When Ga4P3Sb (space group I-42m, tetragonal) is calculated with DFT (PBEsol), the ΔE_f is -0.30 eV atom⁻¹.

We ran hybrid DFT (HSE06) on Ga4Nb3O16Ta (space group C2, monoclinic) (-1.2% uniaxial deformation along [001]) and found that its computed minimum direct energy gap is 4.991 eV, its strain energy E_s is 1.475 meV per atom and its σ (uniaxial, tension positive) is -3.483 GPa.

When Li2Ba7Sn2P12O40 (space group P-1) is calculated with r²SCAN+rVV10, the ΔE_f is -2.77 eV atom⁻¹.

We ran DFT (PBEsol) on HfZr2Rh3 (space group Immm) and found that its atomic volume is 17.6 Å3/atom.

We ran DFT (PBEsol) on Mo3W5 (space group P4/mmm, tetragonal) and found that its bulk modulus B is 308 GPa.

We ran PET-MAD-S 1.6 (machine-learned potential) on F6GeLiRb (space group P312, trigonal) and found that its wavenumber of the lowest-lying optical phonon at the Brillouin zone centre (negative if imaginary) is 68.33 cm⁻¹.

We ran DFT (r2SCAN) on Cr4SiV3 (space group Pmmm, orthorhombic) and found that its ΔE_f is -0.03 eV atom⁻¹.

We ran DFT (r2SCAN) on AgSbSe2 (space group R-3m, rhombohedral) and found that its ΔE_f is -0.21 eV atom⁻¹. Experimentally, AgSbSe2 (Fm-3m) has a formation enthalpy of -91 kJ/mol (298 K, EMF).

When Co3Sn4 (space group R-3m) (on the lattice of Rh3Sn4) is calculated with DFT (PBEsol), the bulk modulus B is 66 GPa.

We ran DFT (LDA) on Ca2Te3Y (space group P-3m1, trigonal) and found that its atomic volume is 28.9 Å3/atom.

When Co2Cu2Ti3 (space group I4/mmm, tetragonal) (at 6 GPa) is calculated with DFT (PBEsol), the computed E_gap is 0.00 eV.

When GaS3Sb3Te3 (space group Pm, monoclinic) (-1% uniaxial deformation along [010]) is calculated with r²SCAN+rVV10, the reflectance (589 nm) is 53.84 %, the 589 nm refractive index is 4.627, the extinction coefficient κ (λ = 589 nm) is 2.904, the 193 nm refractive index is 1.204 and the extinction coefficient κ (λ = 193 nm) is 1.715.

We ran revTPSS on C8H18N2Te4 (space group C2/m, monoclinic) ((100) in-plane biaxial strain of +0.75%) and found that its computed E_gap is 0.83 eV.

We ran DFT (PBEsol) on AuCs5O2Te (space group P4/mmm, tetragonal) (under uniaxial strain of +1.5% in the [001] direction, other dimensions fixed) and found that its 50th-percentile optical transition energy is 5.382 eV, its strain energy E_s is 0.986 meV per atom and its σ (uniaxial, tension positive) is 0.619 GPa.

We ran DFT (PBEsol) on α-B2Mo (space group P6/mmm, hexagonal) (+0.5% uniaxial deformation along [1-100]) and found that its electronic DOS in a window of about ±0.2 eV centered on the Fermi energy is 0.485 states/eV per atom, its average Fermi velocity is 6.542 10⁵ m/s, its strain energy E_s is 0.295 meV per atom and its σ (uniaxial, tension positive) is 2.382 GPa.

When AuC2Na (space group P4/mmm, tetragonal) is calculated with DFT (LDA), the computed E_gap is 1.31 eV.

We ran DFT (LDA) on Au2CuSn4 (space group C2/m, monoclinic) (at 1 GPa) and found that its computed E_gap is 0.00 eV.

We ran GW (G₀W₀@r²SCAN) on CaI4In2 (space group C2/m, monoclinic) and found that its computed E_gap is 3.59 eV.

We ran DFT (r2SCAN) on La2ScSe9Y3 (space group P3m1, trigonal) and found that its atomic volume is 27.5 Å3/atom.

When Ni4SiGe3 (space group Pm) is calculated with revTPSS, the electronic DOS in a window of about ±0.2 eV centered on the Fermi energy is 0.279 states/eV per atom.

When CrRuSb2 (space group Pmc21, orthorhombic) (↑↓↑↓ spin order) is calculated with WC, the magnetic moment per atom is 0.00 μ_B/atom.

We ran DFT (r2SCAN) on CMgN2 (space group R-3m, rhombohedral) ((11-20) in-plane biaxial strain of -0.5%) and found that its computed E_gap is 4.31 eV.

We ran rev-vdW-DF2 on CaZnAsI (space group R-3m) and found that its atomic volume is 27.4 Å3/atom.

When Cd3MgSeTe3 (space group P3m1, trigonal) is calculated with DFT (r2SCAN), the directional harmonic mean hole mass ⟨1/m_h*⟩⁻¹ is 0.314 m₀, the G_H is 13.72 GPa, the Young's modulus (Voigt–Reuss–Hill average) is 37.10 GPa, the C11 is 61.16 GPa and the C12 is 34.57 GPa.